| crystal | case | theory | remark | result |
|---|---|---|---|---|
| dissociative electron capture by gaseous N$_{2}$H$_{2}$ to give N$_{2}$H + H⁻ | parent molecule: diazene | B2GP-PLYP-D3(BJ)//ωB97X-D3(BJ) | not checked against measurements | reaction threshold energy from thermochemistry at 0 K 2.02 eV |
| hydrogen-terminated germanium (111) with one Ge-H bond per top-layer atom | etch step (*Ge)SiH2F + H2O(g) → *GeH + SiH2F(OH)(g) (H2O breaking the last Si-Ge back bond), 1.25 nm² cell | r2SCAN+rVV10 | - | Si-O distance at the transition state (a bond that the reaction forms) 1.79 Å; Ge-H distance at the transition state (a bond that the reaction forms) 2.21 Å; oxygen–hydrogen separation in the transition state for the bond that breaks 1.02 angstrom; silicon–germanium separation in the transition state for the bond that breaks 3.07 angstrom |